Simulation summary

* As2S2Te [R3m]: rev-vdW-DF2 density 4.990 g/cm³, mean distance to the nearest neighbour 2.665 Å, lattice constant a 3.786 Å, lattice constant c 27.48 Å, mean distance from the As site to its 6 nearest neighbours 2.693 Å
* VTaS4 [P-1]: r2SCAN meta-GGA density 5.405 g/cm³, mean distance to the nearest neighbour 2.289 Å, lattice constant a 7.995 Å, lattice constant b 8.005 Å, lattice constant c 8.817 Å
* Na3AsSe3 [R3c]: r2SCAN meta-GGA density 3.611 g/cm³, mean distance to the nearest neighbour 2.630 Å, lattice constant a 11.88 Å, lattice constant c 8.590 Å, mean distance from the Na site to its 3 nearest neighbours 2.954 Å
* Cr2C [I4/mcm]: DFT (PBEsol) density 7.337 g/cm³, mean distance to the nearest neighbour 2.112 Å, lattice constant a 4.844 Å, lattice constant c 4.475 Å, mean distance from the Cr site to its 4 nearest neighbours 2.112 Å
* Pb3BeSSe3 [Cm]: HSE06 hybrid DFT density 6.672 g/cm³, mean distance to the nearest neighbour 2.508 Å, lattice constant a 16.34 Å, lattice constant b 4.015 Å, lattice constant c 7.158 Å, β of the conventional cell 107.5 °
* MgCdBe2Te4 [P3m1]: HSE06 hybrid DFT density 4.918 g/cm³, mean distance to the nearest neighbour 2.570 Å, lattice constant a 4.244 Å, lattice constant c 14.40 Å, mean distance from the Be site to its 4 nearest neighbours 2.532 Å
* Sr4Cu6AlGa [Fmm2]: r2SCAN meta-GGA density 4.950 g/cm³, mean distance to the nearest neighbour 2.722 Å, lattice constant a 8.654 Å, lattice constant b 8.706 Å, lattice constant c 14.76 Å, mean distance from the Cu site to its 3 nearest neighbours 2.478 Å
* Ga2Al5Bi7 [R3m]: r2SCAN meta-GGA density 6.406 g/cm³, mean distance to the nearest neighbour 2.753 Å, lattice constant a 4.503 Å, lattice constant c 76.94 Å, mean distance from the Bi site to its 4 nearest neighbours 2.754 Å
* BaAg2GeS3Se [P2_1]: HSE06 hybrid DFT density 5.017 g/cm³, mean distance to the nearest neighbour 2.432 Å, lattice constant a 7.132 Å, lattice constant b 6.809 Å, lattice constant c 8.192 Å, β of the conventional cell 90.60 °
* CrNi6Pb [P4/mmm]: DFT (PBEsol) density 10.67 g/cm³, mean distance to the nearest neighbour 2.473 Å, lattice constant a 3.626 Å, lattice constant c 7.237 Å, mean distance from the Pb site to its 12 nearest neighbours 2.646 Å
* GeMg4O5 [I4/mmm]: r2SCAN meta-GGA density 4.057 g/cm³, mean distance to the nearest neighbour 2.084 Å, lattice constant a 3.064 Å, lattice constant c 21.79 Å, mean distance from the Ge site to its 6 nearest neighbours 2.234 Å
* AgLiWO4 [I-4]: DFT (PBEsol) density 5.527 g/cm³, mean distance to the nearest neighbour 1.891 Å, lattice constant a 5.041 Å, lattice constant c 8.574 Å, mean distance from the Ag site to its 4 nearest neighbours 2.304 Å
* AgInSe2 [R-3m]: r2SCAN meta-GGA density 7.000 g/cm³, mean distance to the nearest neighbour 2.806 Å, lattice constant a 3.965 Å, lattice constant c 19.90 Å, mean distance from the In site to its 6 nearest neighbours 2.786 Å; vs lab value: a = 3.947, c = 19.884 Å (α-NaFeO2 type, 300 K, high-pressure phase, metastable at 1 bar); AgInSe2 (chalcopyrite, I-42d): density = 5.81 g/cm³ (X-ray)
* CsMgF3 [Pm-3m], started as P4/mbm: HSE06 hybrid DFT density 4.766 g/cm³, mean distance to the nearest neighbour 2.280 Å, lattice constant a 4.210 Å, shortest distance from Mg to another atom 2.105 Å
* SrRu2Ga2 [I4/mmm]: r2SCAN meta-GGA density 7.433 g/cm³, mean distance to the nearest neighbour 2.641 Å, lattice constant a 4.215 Å, lattice constant c 10.80 Å, mean distance from the Ga site to its 4 nearest neighbours 2.479 Å
* MnGe3S4 [Pmmm]: DFT (PBEsol) (remark: not the ground state) density 4.531 g/cm³, mean distance to the nearest neighbour 2.605 Å, lattice constant a 3.723 Å, lattice constant b 5.283 Å, lattice constant c 7.473 Å, mean distance from the Mn site to its 6 nearest neighbours 2.589 Å